V<sub>5</sub>Cu (space group P2/m) / r2SCAN / cell length a 4.281 Å / b 3.022 Å / cell parameter along the c axis 6.381 Å / density ρ 6.796 g/cc / avg. NN distance r<sub>NN</sub> 2.493 Å / average nearest-neighbor distance around Cu (CN = 14) 2.746 Å
Cu<sub>2</sub>CrS<sub>4</sub> (space group I-42m) / r2SCAN+rVV10 / cell length a 5.217 Å / cell parameter along the c axis 9.947 Å / density ρ 3.771 g/cc / avg. NN distance r<sub>NN</sub> 2.161 Å / average nearest-neighbor distance around Cu (CN = 4) 2.250 Å